We ran r2SCAN, of the electrons alone, at long wavelengths on MoZn<sub>2</sub>O<sub>4</sub>F<sub>2</sub> (space group C2) and found that its n<sub>max</sub> − n<sub>min</sub> is 0.314 and its n is 2.116.